cobalt chloride (CoCl₂), free-standing 2D crystal, isotropic in-plane strain of +2.4% by GGA-PBE → IP 6.43 eV
CdTiBi2 (R-3m) by GGA-PBEsol → atomic volume 25.1 A^3/atom
Cr₄ZnSiC₂ (P-6m2), biaxial ε_∥ = +1.6%, (0001) plane by GGA-PBEsol → strain along the (0001) plane normal -1.283 %
Mo₂S₃Se (P-3m1) by LDA → harmonic mean of the directional hole effective masses 0.818 m₀